Calculated properties

rhombohedral MgCoFe4O8 (space group R3m); r²SCAN+U; magnetic moment per atom 0.50 Bohr magnetons per atom
MoCl3 (space group P-31c); r²SCAN+U+rVV10; magnetic moment per atom 0.00 Bohr magnetons per atom